{"formula": "ScTa2O6Br", "sg": "Cmcm, No. 63", "xc": "r2SCAN+rVV10", "calculated density [g cm⁻³]": 6.46, "E_coh [eV per atom]": 6.97, "density of states at the Fermi energy [per eV per atom]": 0.041}
{"formula": "CsCl-type rhodium aluminide", "observed": "density 8.1 g/cm³ (X-ray)", "xc": "DFT-PBE", "calculated density [g cm⁻³]": 7.98, "energy relative to the most stable decomposition products [meV atom⁻¹]": -340, "E_coh [eV per atom]": 5.66, "density of states at the Fermi energy [per eV per atom]": 0.25}